Computed values

C8H8Cl2N4Zn (Ccce, orthorhombic), negative charge carriers (e⁻) / r²SCAN+SOC / S (900 K, doping 1e+18 cm⁻³): -764 uV/K / S (900 K, doping 1e+19 cm⁻³): -565 uV/K / S (900 K, doping 1e+20 cm⁻³): -367 uV/K / S (900 K, doping 1e+21 cm⁻³): -168 uV/K
F5 K1 Li1 Y1 (P2_1/c, monoclinic), holes / HSE06+SOC (remark: The holes are so heavy that they may hop rather than move in bands, which the calculation assumes) / S (900 K, doping 1e+18 cm⁻³): 861 uV/K / S (900 K, doping 1e+19 cm⁻³): 663 uV/K / S (900 K, doping 1e+20 cm⁻³): 464 uV/K / S (900 K, doping 1e+21 cm⁻³): 265 uV/K
Ba2 Ca1 O6 W1 (I4/m, tetragonal), holes / HSE06+SOC / S (900 K, doping 1e+18 cm⁻³): 870 uV/K / S (900 K, doping 1e+19 cm⁻³): 672 uV/K / S (900 K, doping 1e+20 cm⁻³): 473 uV/K / S (900 K, doping 1e+21 cm⁻³): 275 uV/K
Bi2 Ni1 Ru1 Zr2 (I-42d, tetragonal), holes / HSE06+SOC / S (900 K, doping 1e+18 cm⁻³): 92 uV/K / S (900 K, doping 1e+19 cm⁻³): 440 uV/K / S (900 K, doping 1e+20 cm⁻³): 308 uV/K / S (900 K, doping 1e+21 cm⁻³): 158 uV/K